DFT-r2SCAN gives ZnIn2O4 in P4122 a D$_{calc}$ of 6.75 g/cm³, a decomposition energy ΔE$_d$ (compound minus competing phases) of 60 meV/atom and a cohesion energy of 4.25 eV per atom.
DFT-r2SCAN predicts that ScYSe$_3$ in No. 63 has a D$_{calc}$ of 5.20 g/cm³, a decomposition energy ΔE$_d$ (compound minus competing phases) of 23 meV/atom and a cohesion energy of 5.21 eV per atom.
r2SCAN+rVV10 predicts that Tl4SnSe4 in P21/c has a D$_{calc}$ of 7.54 g/cm³, a decomposition energy ΔE$_d$ (compound minus competing phases) of -24 meV/atom and a cohesion energy of 3.12 eV per atom. In the lab, it shows a density of 7.56 g/cm³ (monoclinic, calculated from X-ray cell, X-ray density).
r2SCAN+rVV10 gives Be2SeS in P-4m2 a D$_{calc}$ of 3.41 g/cm³, a decomposition energy ΔE$_d$ (compound minus competing phases) of 16 meV/atom and a cohesion energy of 4.46 eV per atom.
DFT-r2SCAN gives Bi$_2$InSr in No. 123 a D$_{calc}$ of 8.24 g/cm³, a decomposition energy ΔE$_d$ (compound minus competing phases) of 90 meV/atom, a cohesion energy of 2.68 eV per atom and a DOS at the Fermi level of 0.40 per eV per atom.
DFT-r2SCAN predicts that Ce2FeRu3 in R-3m, no. 166 has a D$_{calc}$ of 10.11 g/cm³, a decomposition energy ΔE$_d$ (compound minus competing phases) of 58 meV/atom, a cohesion energy of 5.53 eV per atom and a DOS at the Fermi level of 0.82 per eV per atom.
DFT-r2SCAN gives double perovskite UCaSr$_2$O$_6$ a D$_{calc}$ of 5.98 g/cm³, a decomposition energy ΔE$_d$ (compound minus competing phases) of -18 meV/atom and a cohesion energy of 6.21 eV per atom.
r2SCAN+D4 predicts that Ge$_5$As$_2$Te$_8$ in No. 164 has a D$_{calc}$ of 6.30 g/cm³ and a decomposition energy ΔE$_d$ (compound minus competing phases) of 46 meV/atom. As measured, it has a density of 6.2 g/cm³ (trigonal, direct measurement).